Computed values

Formula  Case  Functional  Remark  Vertical charge transition level above the Si VBM (charge -1 → -2) [eV]  Ionic relaxation energy in charge state -2 after a vertical transition from charge state -1 [eV]  Vertical charge transition level above the Si VBM (charge -2 → -1) [eV]  Ionic relaxation energy in charge state -1 after a vertical transition from charge state -2 [eV]  Mass-weighted displacement ΔQ between charge states -1 and -2 [amu^½ Å]
Si vacancy near the SiO2/Si(001) interface (model 3)  4.9 Å into the Si from interface 1, at a site bonded to 4 Si  HSE06  one site in one model; a nearby site is lower; a lower state of another sort isn't counted; this method missed its lab check; includes rebonding  1.33  0.51  0.82  -0.01  6.1